DFT (r2SCAN) predicts that Sc12Ni6Si in Im-3 has a mean Bader basin volume (Sc) of 13.8 Å³, a mean Bader basin volume (Ni) of 24.0 Å³ and a mean Bader basin volume (Si) of 37.2 Å³.